[rev-vdW-DF2] AlH3Cl* → AlH3* + Cl* on the Al-terminated Ni2Al3(10-11) surface: transition-state Al–Cl bond length for the bond being broken = 2.88 Å, magnitude of the imaginary frequency at the transition state in the rigid-slab approximation = 43 1/cm, transition-state net Bader charge of the adsorbate = -1.35 e, ΔE_ZPE‡ for the forward reaction = -0.04 eV
[rev-vdW-DF2] the reaction Al(iPr-amd)Cl2* → Al(iPr-amd)Cl* + Cl* on Al/Cu-terminated θ-CuAl2(101), iPr-amd: N,N'-diisopropylacetamidinate: transition-state Al–Cl bond length for the bond being broken = 3.15 Å, magnitude of the imaginary frequency at the transition state in the rigid-slab approximation = 8 1/cm, transition-state net Bader charge of the adsorbate = -0.55 e, ΔE_ZPE‡ for the forward reaction = -0.02 eV